Simulation summary

According to a mean-field microkinetic model on rev-vdW-DF2 (worse than guessing on published processes), thermal PtSi ALD on PtSi(011) (Si termination, b < a < c) with Pt(CH3)2(CO)2 precursor followed by SiH2Cl2 co-reactant (doses: 10 Pa for 2 s then 100 Pa for 10 s, with 5 s purges) (remark: this model missed its lab check; growth from the precursor alone may be false; the model has no sink for the precursor's carbon, so any that stays limits growth; saturation is unsure, as dense layers rebuild the surface; by-products leave only because the model's crowding weakens their binding; unlimited, CVD-like growth from an endless supply of gas, off the film's composition, with solid C favoured; not yet steady) has a net Pt deposition per ALD cycle at 300 °C of 0.82 atoms/nm² and a net Si deposition per ALD cycle at 300 °C of 0.00 atoms/nm².